Simulation summary

RPBE//rev-vdW-DF2 run on reaction Ta(N(CH3)2)4(NH)* → Ta(N(CH3)2)4* + NH* on N-terminated ε-TaN(10-11) (remark: this method puts whole depositions too far uphill) finished: reaction energy (each species adsorbed separately) = -0.64 eV